Relaxed structures from a DFT study of B on Mg's site next to Ga on Mg's site in MgO (Fm-3m)

They can include metastable forms, forms that only their symmetry keeps from distorting, and reference structures, such as a clean host or a free molecule. Many lattices were held, and may come from another functional. Learned potentials proposed many of the starting structures, and made any amorphous part.

A supercell with the defect (1 B, 1 Ga, 78 Mg and 80 O atoms, charge +1, net moment 1 μB), relaxed in HSE06:
160
Lattice="4.2038 8.4076 -8.4076 8.4076 8.4076 4.2038 8.4076 -8.4076 4.2038" pbc="T T T"
O 6.307 6.302 -6.3
Mg 4.273 6.379 -6.287
Mg 6.323 8.427 -6.305
O 8.406 8.413 -6.301
O 10.419 12.61 -4.384
O 8.413 2.096 -4.204
Mg 10.518 2.107 -4.213
O 6.308 4.208 -4.212
Mg 8.422 4.203 -4.203
O 10.521 4.2 -4.216
O 4.232 6.338 -4.178
Mg 6.323 6.324 -4.187
O 8.41 6.298 -4.208
Mg 10.514 6.298 -4.214
O 6.32 8.423 -4.208
Mg 8.421 8.393 -4.196
O 10.505 8.387 -4.226
Mg 12.598 8.405 -4.196
O 12.59 10.541 -4.178
O 8.41 10.582 -4.204
Mg 12.532 12.618 -4.202
O 12.595 14.704 -4.185
Mg 4.272 4.219 -4.138
Mg 10.516 10.535 -4.143
O 8.446 -0.047 -2.108
O 12.605 0.008 -2.099
Mg 10.521 0.06 -2.093
O 2.107 2.138 -2.143
Mg 4.199 2.092 -2.11
O 6.309 2.094 -2.11
Mg 8.408 2.103 -2.105
O 10.512 2.109 -2.106
Mg 12.62 2.114 -2.103
O 14.717 2.103 -2.1
O 4.194 4.209 -2.104
Mg 6.32 4.202 -2.093
O 8.407 4.199 -2.107
Mg 10.51 4.205 -2.105
O 12.616 4.201 -2.099
Mg 14.713 4.203 -2.102
O 16.794 4.205 -2.06
O 6.306 6.303 -2.097
Mg 8.405 6.301 -2.1
O 10.51 6.286 -2.106
Mg 12.616 6.298 -2.102
O 14.725 6.302 -2.093
Mg 10.503 8.349 -2.109
O 8.389 8.391 -2.11
O 12.628 8.378 -2.097
Mg 14.703 8.41 -2.096
O 16.812 8.406 -2.084
O 10.505 10.314 -2.107
Mg 8.47 10.538 -2.095
Mg 12.527 10.489 -2.09
O 14.674 10.543 -2.09
Mg 14.77 12.619 -2.089
O 12.376 12.72 -2.004
B 10.909 13.018 -1.702
O 10.608 12.72 -0.236
Mg 10.52 10.488 -0.084
Mg 6.297 -2.105 -0.004
O 8.429 -2.114 -0.015
O 2.096 0.003 -0.003
Mg 4.202 -0.003 -0.004
O 6.308 -0.009 -0.01
Mg 8.402 0 -0.002
O 10.515 0.008 -0.007
Mg 12.629 0.022 0.02
Mg 2.101 2.099 -0.002
O 4.198 2.107 -0.006
Mg 6.305 2.088 -0.009
O 8.407 2.096 -0.011
Mg 10.504 2.114 0.009
O 12.61 2.112 0.002
Mg 14.708 2.105 0.011
Mg 4.202 4.204 -0.009
O 6.294 4.2 -0.011
Mg 8.411 4.202 -0.005
O 10.503 4.2 0.001
Mg 12.588 4.203 -0.002
O 14.756 4.204 -0.021
O 16.839 6.231 0.022
Mg 6.31 6.318 -0.004
O 8.405 6.3 -0.003
Mg 10.505 6.296 0.006
O 12.612 6.289 0.004
Mg 14.7 6.302 0.004
Mg 18.937 6.252 -0.015
Mg 8.413 8.407 -0.013
O 10.509 8.378 0.017
Mg 12.605 8.394 -0.003
O 14.727 8.397 0.005
Mg 16.824 8.41 0.007
O 18.916 8.365 0.034
O 12.609 10.524 -0.004
Mg 14.711 10.5 -0.004
Mg 10.53 -2.027 0.07
Ga 16.884 4.195 0.068
Mg 6.304 4.192 2.041
O 16.635 4.203 2.011
O 4.211 -4.205 2.105
Mg 6.318 -4.206 2.086
O 8.448 -4.199 2.058
Mg 4.216 -2.097 2.102
O 6.313 -2.109 2.09
Mg 8.404 -2.104 2.099
O 10.516 -2.107 2.105
Mg 12.627 -2.081 2.118
Mg 6.308 0.004 2.104
O 8.415 -0.001 2.101
Mg 10.504 0.021 2.126
O 12.603 0.008 2.112
Mg 14.722 0.015 2.108
Mg 4.214 2.1 2.093
O 6.302 2.087 2.081
Mg 8.39 2.104 2.105
O 10.496 2.108 2.114
Mg 12.6 2.1 2.115
O 14.693 2.093 2.101
O 8.4 4.204 2.096
Mg 10.488 4.203 2.114
O 12.589 4.202 2.106
Mg 14.65 4.193 2.102
Mg 16.802 6.25 2.121
O 6.302 6.319 2.084
Mg 8.404 6.306 2.091
O 10.5 6.298 2.113
Mg 12.598 6.309 2.105
O 14.693 6.313 2.1
O 8.408 8.414 2.1
Mg 10.506 8.409 2.091
O 12.605 8.411 2.1
Mg 14.711 8.395 2.1
Mg 10.517 -4.196 2.156
O 19.017 6.085 2.201
Mg 16.816 4.21 4.126
O 8.411 -6.304 4.195
Mg 8.409 -4.203 4.202
O 10.515 -4.203 4.211
O 8.414 -2.111 4.199
Mg 10.507 -2.091 4.217
O 12.609 -2.103 4.209
O 10.503 0.009 4.214
Mg 12.609 0.011 4.212
O 14.714 0.011 4.205
Mg 10.484 2.115 4.224
O 12.597 2.109 4.218
Mg 14.716 2.106 4.193
O 16.84 2.135 4.184
O 10.464 4.21 4.248
Mg 12.604 4.204 4.212
O 14.707 4.205 4.202
Mg 10.503 6.303 4.2
O 12.601 6.303 4.208
Mg 8.407 8.412 4.193
Mg 12.614 -2.1 6.296
Mg 14.719 -0.002 6.302
Mg 12.616 2.101 6.308
O 14.723 2.099 6.305
Mg 16.828 2.112 6.282
